Co1 La2 Si1 (R3m), (112̄0) face, thickness t = 8.1 Å by DFT (PBEsol) → valence band maximum below the vacuum level 2.56 eV
Cr1 I3 Rb1 (C2/m), (1 0 0) face, thickness t = 6.8 Å by hybrid DFT (HSE06) (remark: doubtful: the cell's symmetry or starting geometry may have kept it from a lower structure) → valence band maximum below the vacuum level 4.66 eV
Cl6 Ir1 Na1 Rb2 (P3̄m1), (112̄0) face, thickness t = 14.0 Å by HSEsol → valence band maximum below the vacuum level 6.37 eV
anticotunnite Li₂S, (0 1 0) face, thickness t = 5.6 Å by rSCAN → valence band maximum below the vacuum level 5.50 eV
CdHg2S3 (Cmc21), (100) surface, 6.2 Å film by MS1 → valence band maximum below the vacuum level 6.04 eV
Se2 W1, free-standing 2D crystal by hybrid DFT (HSE06) → valence band maximum below the vacuum level 5.55 eV
Li6 O6 U1 (R3̄m), (101̄1) face, thickness t = 10.3 Å by DFT (r2SCAN) → valence band maximum below the vacuum level 4.96 eV
Rb2CdFCl3 (Immm), (100) surface, 11.1 Å film by hybrid DFT (HSE06) → valence band maximum below the vacuum level 6.78 eV
ordered In₀.₂₅Ga₀.₇₅As₀.₂₅Sb₀.₇₅ (R3m), (112̄0) face, thickness t = 6.5 Å by HISS (remark: doubtful: this k-mesh is coarse for a metal) → valence band maximum below the vacuum level 5.28 eV
Ca3 S1 Te2 (P6₃/mmc), (101̄0) face, thickness t = 11.0 Å by sX-LDA (remark: doubtful: the cells may differ in a second way, such as a distortion that only some of them made, so their differences needn't come from the stated change) → valence band maximum below the vacuum level 4.47 eV
As1 H1 Li2 Sr1 (Cmcm), (1 0 0) face, thickness t = 6.3 Å by SG4 → valence band maximum below the vacuum level 3.83 eV
Cs2 Pd1 Sb2 (Cmcm), (0 1 0) face, thickness t = 7.5 Å by LAK → valence band maximum below the vacuum level 2.36 eV
Pb1 S1 Se1 Sn1 (R3̄m), (101̄0) face, thickness t = 4.8 Å by WC (remark: doubtful: a label or description may not fit the structure that was computed) → valence band maximum below the vacuum level 4.83 eV
Cd2 O1 Te1 (I4̄2d), (1 1 0) face, thickness t = 8.2 Å by DFT-LDA → valence band maximum below the vacuum level 5.44 eV
Cl2 Co2 O3 Te1 (P2₁/m), free-standing 2D crystal, 2-layer by hybrid DFT (HSE06) → valence band maximum below the vacuum level 8.01 eV
As1 O1 Y1 Zn1 (R3̄m), (112̄0) face, thickness t = 9.8 Å by SOGGA → valence band maximum below the vacuum level 4.01 eV
Rb2MgCl2Br2 (I4/mmm), (100) surface, 7.5 Å film by hybrid DFT (HSE06) → valence band maximum below the vacuum level 6.40 eV
O6 Sr2 W1 Zn1 (I4/m), (1 0 0) face, thickness t = 5.5 Å by DFT (r2SCAN) → valence band maximum below the vacuum level 5.14 eV
antifluorite Li₂O, (3 1 1) face, thickness t = 5.5 Å by DFT (PBEsol) → valence band maximum below the vacuum level 3.65 eV
BaCu2HfSe4 (I222), (001) surface, 4.2 Å film by DFT (r2SCAN) → valence band maximum below the vacuum level 5.38 eV
In2 Po5 (C2/m), free-standing 2D crystal, 2-layer by HSE06+D3 → valence band maximum below the vacuum level 4.92 eV
Br1 Ca2 N1 (R3̄m), (112̄0) face, thickness t = 3.7 Å by rSCAN → valence band maximum below the vacuum level 3.08 eV
Cs4 O4 Rh1 (C2/m), (0 1 0) face, thickness t = 6.6 Å by DFT (r2SCAN) → valence band maximum below the vacuum level 1.90 eV
Cu1 O1 S1 Sc1 (P4/nmm), (1 0 1) face, thickness t = 9.9 Å by DFT (PBEsol) → valence band maximum below the vacuum level 4.47 eV
ordered AlP₀.₆Sb₀.₄ (Imm2), (1 0 0) face, thickness t = 8.1 Å by r2SCAN+rVV10 → valence band maximum below the vacuum level 5.62 eV
As2 In3 P1 (Imm2), (1 0 0) face, thickness t = 4.3 Å by hybrid DFT (HSE06) → valence band maximum below the vacuum level 5.60 eV
B1 Ba1 Cu1 Se3 (C2/m), (0 0 1) face, thickness t = 7.1 Å by vdW-DF → valence band maximum below the vacuum level 4.20 eV
F6 Fe1 Y1 (C2/m), free-standing 2D crystal, 2-layer by hybrid DFT (HSE06) → valence band maximum below the vacuum level 10.62 eV
Ba1 Bi1 Cu1 Se3 (P2₁/m), (0 1 0) face, thickness t = 4.2 Å by DFT (r2SCAN) → valence band maximum below the vacuum level 4.47 eV
Br6 Ca2 Pb1 (C2/m), free-standing 2D crystal, 2-layer by HSE06+D3 → valence band maximum below the vacuum level 7.65 eV
H2 Li1 N1 (C2/c), free-standing 2D crystal, 3-layer by HSE06+D3 → valence band maximum below the vacuum level 5.18 eV
Cd1 I2 (P3̄m1), free-standing 2D crystal, 4-layer by HSE03 → valence band maximum below the vacuum level 6.87 eV